Computed values

formula & symmetry & case & functional & result \\
\hline
Bi2Y2Te & P4/nmm & - & DFT (r2SCAN) & density 7.79 g/cm³; energy above competing phases 42 meV/atom; cohesive energy 4.14 eV/atom; states at Fermi level 0.19 per eV per atom \\
CrWO5 & P4/n & - & r2SCAN+U & largest atomic moment 1.38 μB; magnetisation 0.00 T; lead of parallel spins over the best other order -37 meV per magnetic atom \\
RbHg3Cd3GeAs3S12 & R3 & (21-31) surface & r2SCAN+rVV10 & surface energy 0.53 J/m² \\
BaRe2O8 & Fddd & - & hybrid DFT (HSE06) & calculated band gap 5.54 eV \\